Computed values

At the r2SCAN level, Ti2Si3C5 (R3m, no. 160) (+2.4% biaxial strain in the (0001) plane) (remark: doubtful) shows a mean electron effective mass of 0.78 electron masses. According to LDA, TiSnS3Se (P3m1, no. 156) has a formation energy of -0.91 eV per atom. According to PBE, Tl2TaNbO6 (P4/mmm, no. 123) (+3% uniaxial strain along [110], other dimensions held) (remark: doubtful: the gap is so narrow that the bands may be crossed or inverted) has a computed smallest direct gap of 0.078 eV. According to MACE-MPA-0 (machine-learned potential), Pb2BiNbO6 (Pmm2) has a volume of 18.0 Å³ per atom. At the optB88-vdW+U level, MgZnSn2O6 (R3, no. 146) (remark: doubtful) shows a hole mass (harmonic mean over directions) of 2.580 m_e. According to PBE0@PBE, an atomically thin sheet of Sn3S4Se2 has a computed smallest direct gap of 2.466 eV. At the MEAM (force field) level, FeCoNi2 (Pmm2) (-0.5% uniaxial strain along [001]) shows a volume of 11.2 Å³ per atom. According to PBE, L10 MnGa (P4/mmm) (at 3 GPa) has a change in volume of -2.042 %. According to PBEsol, Co3V4Sn4 (P3m1, no. 156) (remark: doubtful) has a density of 8.476 g/cm³, a mean distance to the nearest neighbour of 2.553 Å, a lattice constant a of 4.280 Å, a lattice constant c of 10.56 Å and a mean distance from the V site to its first shell of neighbours of 2.790 Å. According to HSE06, CaAgAs (P6_3/mmc, no. 194) has a computed smallest direct gap of 0.438 eV. According to PBEsol, Ba2ZnN2 (I4/mmm) (-1% biaxial strain in the (100) plane) has a mean electron effective mass of 0.84 electron masses. At the LDA level, InGa3O6 (Cm, no. 8) shows a mean electron effective mass of 0.21 electron masses. According to PBE, GeC (Pm, no. 6) (-0.5% uniaxial strain along [100]) has a longest distance from Ge to its first shell of neighbours of 2.238 Å. At the LDA level, TiMoN (I41md) (-1.6% biaxial strain in the (001) plane) shows a computed band gap of 0.00 eV. According to LDA+U, anatase TiO2 (I4_1/amd, no. 141) has a bulk modulus of 194 GPa. When it is measured, the bulk modulus is 190 GPa (anatase, 298 K, isothermal). According to r2SCAN, Si3CSn2 (P3m1) (+3% biaxial strain in the (0001) plane) has a strain normal to the (0001) plane of -1.074 %. According to PBE, BaPbTi2O6 (Pm, no. 6) (-1.5% biaxial strain in the (001) plane, other dimensions held) has a hole mass (harmonic mean over directions) of 0.594 m_e. At the PET-MAD-S 1.6 (machine-learned potential) level, InB3P4 (P-43m) shows a Vickers hardness (empirical estimate) of 11.53 GPa, a longitudinal speed of sound in a polycrystal of 7.832 km/s, a transverse speed of sound in a polycrystal of 4.494 km/s and an elastic Debye temperature of 604.0 K. At the PW91 level, Ga4PAs3 (Pc, no. 7) (+3% biaxial strain in the (010) plane) shows an energy relative to the unstrained cell of 17.74 meV/atom and a mean in-plane stress, positive in tension of 3.893 GPa. According to r2SCAN, WIr3O8 (Cmmm, no. 65) (remark: doubtful: it includes the strain energy of another functional's geometry) has a formation energy of -1.25 eV per atom. At the PBE level, ScNbH2 (Pmmm, no. 47) (+1.6% uniaxial strain along [100]) shows a longest distance from Nb to its first shell of neighbours of 1.934 Å and a mean transverse strain of -0.345 %. According to r2SCAN, Sc2AlIn3N6 (C2/m, no. 12) has a mean electron effective mass of 0.23 electron masses. At the PBE level, Ta2NbVO10 (Pm, no. 6) (-2.4% biaxial strain in the (001) plane) (remark: doubtful) shows a mean electron effective mass of 3.05 electron masses. At the WC level, an atomically thin sheet of In2GaSe3 (+0.5% uniaxial strain along a shortest lattice vector) shows an ionization potential of 5.64 eV.